AuCu2Sn4 (space group R-3m) was studied in PET-OMat-S (machine-learned potential), where its lowest optical-branch frequency at the BZ center (negative for an imaginary mode) equals 45.02 cm-1.
La₂SnO₂ (space group I4/mmm, #139) was studied in PBEsol, where its lowest optical-branch frequency at the BZ center (negative for an imaginary mode) equals 68.68 cm-1.
RaSnCl₆ (space group R3̄, #148) was studied in PBEsol, where its lowest optical-branch frequency at the BZ center (negative for an imaginary mode) equals 34.39 cm-1.
Within MACE-MPA-0+D3(BJ) (machine-learned potential), Cd₃Mg₃S₄Se₂ (space group C2/m, #12) is found to have a lowest optical-branch frequency at the BZ center (negative for an imaginary mode) of 49.11 cm-1.
Within PBEsol, Na₂PdO₃ (space group C2/m, #12) is found to have a lowest optical-branch frequency at the BZ center (negative for an imaginary mode) of 131.5 cm-1, a direction-averaged optical dielectric constant of 6.174 and a mean long-wavelength refractive index of 2.485.
Within SevenNet-l3i5 (machine-learned potential), Zn₃GeS₄ (space group Pmm2, #25) is found to have a lowest optical-branch frequency at the BZ center (negative for an imaginary mode) of 31.53 cm-1.
Ba4SbO6 (space group R-3c) was studied in MACE-MPA-0 (machine-learned potential), where its lowest optical-branch frequency at the BZ center (negative for an imaginary mode) equals -285.4 cm-1.
ZrWN2 (space group P-6) was studied in MACE-MPA-0 (machine-learned potential), where its lowest optical-branch frequency at the BZ center (negative for an imaginary mode) equals 43.41 cm-1.
Within PET-MAD-S 1.6 (machine-learned potential), Y₂ZrIr₃ (space group P4/mmm, #123) is found to have a lowest optical-branch frequency at the BZ center (negative for an imaginary mode) of 51.63 cm-1.
Within LDA, BiSbSe3 (space group C2/m) is found to have a lowest optical-branch frequency at the BZ center (negative for an imaginary mode) of -49.59 cm-1.
LaCu₄In (space group Cmmm, #65) was studied in PET-OMat-S (machine-learned potential), where its lowest optical-branch frequency at the BZ center (negative for an imaginary mode) equals 65.86 cm-1.
Within MACE-MPA-0 (machine-learned potential), Ni₂Fe (space group P2/m, #10) is found to have a lowest optical-branch frequency at the BZ center (negative for an imaginary mode) of 113.4 cm-1.
IrNi3Cu4 (space group Cmm2) was studied in MACE-MPA-0 (machine-learned potential), where its lowest optical-branch frequency at the BZ center (negative for an imaginary mode) equals 93.07 cm-1.
Within MACE-MPA-0 (machine-learned potential), ScHf₃C₂S₂ (space group P3m1, #156) is found to have a lowest optical-branch frequency at the BZ center (negative for an imaginary mode) of 64.11 cm-1.
SrRu2Ga5 (space group Immm) was studied in PET-OMat-S (machine-learned potential), where its lowest optical-branch frequency at the BZ center (negative for an imaginary mode) equals 33.39 cm-1.
LaPdPtGe₂ (space group I4̄m2, #119) was studied in MACE-MPA-0 (machine-learned potential), where its lowest optical-branch frequency at the BZ center (negative for an imaginary mode) equals 38.13 cm-1.